When monoclinic MoTeS4 (P2/m) is calculated with r2SCAN meta-GGA, the magnetic moment per atom is 0.33 Bohr magnetons per atom. We ran HSE06 hybrid DFT on tetragonal Ga2CoNb (P4/mmm) and found that its magnetic moment per atom is 0.27 Bohr magnetons per atom. When tetragonal AgPtEuGe2 (I-4m2) is calculated with DFT (PBEsol) (remark: not the ground state), the magnetic moment per atom is 1.36 Bohr magnetons per atom. We ran PBEsol+SOC on cubic ZnNi7 (Fm-3m) and found that its magnetic moment per atom is 0.39 Bohr magnetons per atom. When hexagonal Zn2GaFe3 (P6/mmm) (on the lattice of Fe3GaSn2) is calculated with DFT-LDA, the magnetic moment per atom is 0.00 Bohr magnetons per atom. We ran N12-SX on monoclinic NiC2N2SeS (Cm) and found that its magnetic moment per atom is 0.29 Bohr magnetons per atom. When Mn3Ag3O4 (R-3m) is calculated with r2SCAN meta-GGA (remark: not the ground state), the magnetic moment per atom is 1.40 Bohr magnetons per atom. When trigonal VSnS3Se (P3m1) (on the lattice of SnTaS3Se) is calculated with DFT-LDA, the magnetic moment per atom is 0.18 Bohr magnetons per atom. When hexagonal RuNiMo (P-6m2) (on the lattice of MoNiCu) is calculated with DFT (PBEsol), the magnetic moment per atom is 0.00 Bohr magnetons per atom. We ran r²SCAN+SOC on Co3Cu (I4/mmm) and found that its magnetic moment per atom is 1.43 Bohr magnetons per atom. When tetragonal MnLiBr4 (I-4) is calculated with DFT (PBEsol), the magnetic moment per atom is 0.00 Bohr magnetons per atom. When LiSrCuCl3F3 (P1) is calculated with HISS (remark: not the ground state), the magnetic moment per atom is 0.22 Bohr magnetons per atom.